Calculated properties

r²SCAN+rVV10 gives a shorted capacitor of tetragonal (P4mm) KNbO3 (001) between SrO-ended SrMoO3(001) electrodes (17 cation planes thick, ending in NbO2, cubic perovskite SrMoO3 strained to fit the film, abrupt single-domain model, at the interface that the polarization points away from) (remark: not checked against measurements) a d(outermost film cations–first electrode plane) of 2.06 Å, a rumpling of the electrode's first atomic plane of 0.03 Å, a total Bader charge in the interface-side half of the electrode slab of 1.29 e/nm², an average net Bader charge of the outermost O in the film of -1.30 e and a maximum vertical offset Δz of the film's O from its outermost cations (positive toward the electrode) of 0.20 Å.